Computed values

1. BaLaCuS$_2$Te (Cmcm): DFT (PBEsol) (remark: doubtful) static dielectric constant 14.3
2. Ba$_2$AgSb (R3m): DFT (PBEsol) lowest optical phonon frequency at Γ (imaginary shown as negative) 50.68 cm-1
3. InBNAs (R3m): HSE12s calculated band gap E$_g$ 0.00 eV
4. Zr$_5$Ru$_3$ (P4/mmm), with the lattice vectors of Ti$_5$Ru$_3$: DFT (PBEsol) mean density of states in a window of roughly ±0.2 eV centred on E$_F$ 0.546 states/eV per atom
5. Ag2CdGeSeS3 (Cm): DFT (PBEsol) calculated band gap E$_g$ 0.25 eV
6. Pt2B (Pnnm): hybrid DFT (HSE06) calculated band gap E$_g$ 0.00 eV
7. TiPtHg (P4/nmm): DFT (PBEsol) (remark: without LO-TO splitting) highest-frequency Γ mode without LO–TO splitting 263 cm-1
8. CaRu$_2$C$_2$ (Fddd): PBEsol+DMFT calculated band gap E$_g$ 0.00 eV
9. Pt$_3$Rh (Pm$\bar{3}$m): HSE12 (remark: without LO-TO splitting) highest-frequency Γ mode without LO–TO splitting 211 cm-1
10. InAlAsBi (P2221): PET-MAD-S 1.6 (machine-learned potential) V/N 30.0 Å³ per atom
11. Ba$_2$Y$_2$O$_5$ (C2/m): optB86b-vdW m$_e$* 0.71 m_0
12. Sc$_4$Ag$_4$Al$_3$Ga (Imm2): DFT (r2SCAN) formation energy -0.42 eV/atom
13. Ag2Al2Se3Te (C2), -1% biaxial strain in the (001) plane: DFT (r2SCAN) lattice parameter a 12.52 Å, cell length b 5.982 Å, c lattice constant 6.225 Å, mass density 5.095 g/cm^3, mean NN distance 2.488 Å, minimum first-shell coordination distance d$_{min}$ of Al 2.396 Å
14. K$_2$PbSb$_2$ (Ibam): PET-MAD-S 1.6 (machine-learned potential) formation energy -0.39 eV/atom
15. Y$_4$Rh$_4$PbSi$_3$ (I4mm): hybrid DFT (HSE06) V/N 19.9 Å³ per atom
16. BaPb$_2$SnTe$_4$ (P2/m): optPBE-vdW (remark: doubtful) m$_e$* 0.15 m_0